First-principles data

LaAu4In (space group F-43m) / DFT-r2SCAN / reflectivity for light of wavelength 450 nm 58 % / reflectivity for light of wavelength 550 nm 58 % / reflectivity for light of wavelength 633 nm 66 % / reflectivity for light of wavelength 650 nm 67 %
ZrTi2Co2 (space group Cmc21) / DFT-r2SCAN / reflectivity for light of wavelength 450 nm 54 % / reflectivity for light of wavelength 550 nm 54 % / reflectivity for light of wavelength 633 nm 55 % / reflectivity for light of wavelength 650 nm 54 %
VGa12Al6 (space group R-3) / DFT-r2SCAN / reflectivity for light of wavelength 450 nm 74 % / reflectivity for light of wavelength 550 nm 73 % / reflectivity for light of wavelength 633 nm 72 % / reflectivity for light of wavelength 650 nm 73 %
CaPd2B (space group P6_222) / DFT-r2SCAN / reflectivity for light of wavelength 450 nm 44 % / reflectivity for light of wavelength 550 nm 57 % / reflectivity for light of wavelength 633 nm 61 % / reflectivity for light of wavelength 650 nm 61 %
Au2In3Ga9 (space group Immm) / DFT-r2SCAN / reflectivity for light of wavelength 450 nm 81 % / reflectivity for light of wavelength 550 nm 81 % / reflectivity for light of wavelength 633 nm 80 % / reflectivity for light of wavelength 650 nm 80 %
RhPtGa4 (space group P4/mmm) / DFT-r2SCAN / reflectivity for light of wavelength 450 nm 39 % / reflectivity for light of wavelength 550 nm 62 % / reflectivity for light of wavelength 633 nm 82 % / reflectivity for light of wavelength 650 nm 84 %
Y3NiPd2 (space group P21/m) / DFT-r2SCAN / reflectivity for light of wavelength 450 nm 48 % / reflectivity for light of wavelength 550 nm 53 % / reflectivity for light of wavelength 633 nm 55 % / reflectivity for light of wavelength 650 nm 55 %
EuZrAs2 (space group R-3m) / DFT-r2SCAN / reflectivity for light of wavelength 450 nm 34 % / reflectivity for light of wavelength 550 nm 41 % / reflectivity for light of wavelength 633 nm 40 % / reflectivity for light of wavelength 650 nm 40 %